At the r2SCAN level, Sr2Cu2SeSF2 (#99) shows an elastic constant (C11) of 136 GPa, an elastic constant (C12) of 31.1 GPa, an elastic constant (C13) of 50.9 GPa, an elastic constant (C33) of 94.2 GPa, an elastic constant (C44) of 37.2 GPa and an elastic constant (C66) of 24.1 GPa.